DFT results

crystal  space group  method  remark  result
intermetallic YPd3Zn9  C2/m, No. 12  r2SCAN  -  energy of formation -0.4 eV/atom
intermetallic CeNi2Al5  Immm, No. 71  r2SCAN  -  plasma frequency 3.74 eV; rms Fermi velocity 4.83 ×10⁵ m/s; resistivity times mean free path 18.4 ×10⁻¹⁶ Ω m²; lowest plasma frequency 3.39 eV; highest plasma frequency 4.26 eV; resistivity times mean free path along best axis 14.3 ×10⁻¹⁶ Ω m²
intermetallic ZrTiZnIn  P4mm, No. 99  r2SCAN  -  states at the Fermi level per eV per atom of its element (Zr 4d) 1.01; states at the Fermi level per eV per atom of its element (Ti 3d) 0.75; states at the Fermi level per eV per atom of its element (Zn 3d) 0.014; states at the Fermi level per eV per atom of its element (In 5s) 0.015; states at the Fermi level per eV per atom of its element (In 5p) 0.15
ordered In1.5Ga1.5Sn4  Immm, No. 71  r2SCAN  -  absorption of a small sphere in water (400 to 700 nm) 5.7 μm²/μm³; absorption of a small sphere in water (700 to 1350 nm) 1.4 μm²/μm³
intermetallic W8Fe  I4/mmm, No. 139  r2SCAN  -  mean Bader charge (W) 0.00 e; mean Bader charge (Fe) 0.01 e
Hf3B2Bi  P6_3/mmc, No. 194  r2SCAN  -  electrons per atom (filled shells, Hf 5d) 2.9; band centre from the Fermi level (filled shells, Hf 5d) -2.09 eV; electrons per atom (filled shells, B 2p) 2.6; band centre from the Fermi level (filled shells, B 2p) -1.61 eV; electrons per atom (filled shells, Bi 6s) 1.7; band centre from the Fermi level (filled shells, Bi 6s) -11.36 eV
Eu2Co12P7 (europium cobalt phosphide)  P-6, No. 174  r2SCAN  -  plasma frequency 1.40 eV; rms Fermi velocity 1.53 ×10⁵ m/s; resistivity times mean free path 43.0 ×10⁻¹⁶ Ω m²; lowest plasma frequency 1.00 eV; highest plasma frequency 1.98 eV; resistivity times mean free path along best axis 23.7 ×10⁻¹⁶ Ω m²
intermetallic La4MgZn2  R-3m, No. 166  r2SCAN  -  mean Bader charge (La) 0.80 e; mean Bader charge (Mg) 0.27 e; mean Bader charge (Zn) -1.74 e
MoMn2PtN (molybdenum manganese platinum nitride)  P4/mmm, No. 123  r2SCAN  -  plasma frequency 5.15 eV; rms Fermi velocity 4.29 ×10⁵ m/s; resistivity times mean free path 8.86 ×10⁻¹⁶ Ω m²; lowest plasma frequency 5.01 eV; highest plasma frequency 5.22 eV; resistivity times mean free path along best axis 8.80 ×10⁻¹⁶ Ω m²
Mn2Ni3Zn  P4/mmm  r2SCAN  -  interband ε2 (0.5 eV) 29; interband ε2 (0.75 eV) 20; interband ε2 (1 eV) 15; interband ε2 (1.25 eV) 14; interband ε2 (1.5 eV) 17; interband ε2 (2 eV) 14
intermetallic Y3Mg3RhAl2  P-62m, No. 189  r2SCAN  -  energy of formation -0.4 eV/atom
La2Pt3Si (lanthanum platinum silicide)  Pmm2, No. 25  r2SCAN  metallic, and in good metals electrons carry most of the heat  electronic thermal conductivity by Wiedemann Franz at 300 K (PBEsol) 13 W/(m K); bulk over shear modulus 4.38; longitudinal sound speed 3.62 km/s; transverse sound speed 1.51 km/s; mean sound speed 1.71 km/s; Debye temperature 181 K; minimum lattice thermal conductivity 0.47 W/(m K)
intermetallic Fe4Rh5Cu  P4/mmm, No. 123  r2SCAN  -  absorption of a small sphere in water (400 to 700 nm) 9.6 μm²/μm³; absorption of a small sphere in water (700 to 1350 nm) 3.7 μm²/μm³
Mg14FeSb  P-6m2  r2SCAN  -  mean Bader charge (Fe) -3.83 e; mean Bader charge (Sb) -2.70 e
Li2U3V2O15 (lithium uranium vanadium oxide)  I4_1/amd, No. 141  r2SCAN  -  r2SCAN gap without the coupling 2.71 eV
InCrTe4 (indium chromium telluride)  C2/m, No. 12  r²SCAN+rVV10  -  band centre from the Fermi level (filled shells, Te 5s) -11.06 eV; electrons per atom (filled shells, Te 5p) 4.2; band centre from the Fermi level (filled shells, Te 5p) -2.63 eV